Simulation summary

1. diamond-cubic germanium (No. 227), substitutional Au, lowest-energy configuration for each charge state: hybrid DFT (HSE06) (remark: the spin is unsure) isotropic principal value of the elastic dipole (positive if it expands the crystal) (charge 0) 2.2 eV
2. bcc columbium, substitutional Ir: RPBE (remark: the same calculation in PBEsol missed its lab check) isotropic principal value of the elastic dipole (positive if it expands the crystal) -5.8 eV
3. cubic zinc monosulfide, Ag atom occupying a Zn lattice site, lowest-energy configuration for each charge state: hybrid DFT (HSE06) (remark: not checked against measurements) isotropic principal value of the elastic dipole (positive if it expands the crystal) (charge -1, Fermi level at the valence band top) 3.3 eV
4. face-centered cubic cobalt metal, substitutional Nb: DFT (PBEsol) (remark: the same calculation in RPBE missed its lab check) isotropic principal value of the elastic dipole (positive if it expands the crystal) 7.6 eV
5. zinc-blende CdTe (F-43m), vacancy of Te, in its lowest form at each charge: hybrid DFT (HSE06) (remark: not checked against measurements) isotropic principal value of the elastic dipole (positive if it expands the crystal) (charge +2, Fermi level at the valence band top) 9.4 eV
6. zinc-blende InP (F-43m), interstitial Ca, in the lowest form on its migration path: DFT (PBEsol) (remark: a rival form or path lies close; the same calculation in r2SCAN missed its lab check) isotropic principal value of the elastic dipole (positive if it expands the crystal) (charge +2, Fermi level at the valence band top) 12.1 eV
7. zinc-blende AlAs (F-43m), Te on As's site, in its lowest form at each charge: hybrid DFT (HSE06) (remark: not checked against measurements) isotropic principal value of the elastic dipole (positive if it expands the crystal) (charge +1, Fermi level at the valence band top) 5.3 eV
8. zinc-blende gallium monoarsenide, Os atom occupying a Ga lattice site, lowest-energy configuration for each charge state: hybrid DFT (HSE06) isotropic principal value of the elastic dipole (positive if it expands the crystal) (charge +1, Fermi level at the valence band top) -0.8 eV
9. rock-salt tantalum(IV) carbide, Rh atom occupying a Ta lattice site: DFT (r2SCAN) (remark: not checked against measurements) isotropic principal value of the elastic dipole (positive if it expands the crystal) -1.3 eV
10. rock-salt zirconium(III) nitride (No. 225), Zn atom occupying a Zr lattice site: RPBE (remark: not checked against measurements) isotropic principal value of the elastic dipole (positive if it expands the crystal) -3.0 eV